[PET-OMat-S (machine-learned potential)] TiVMnRu (space group P4mm): lowest q = 0 optical phonon frequency ν_opt (minus sign if imaginary) = 152.4 1/cm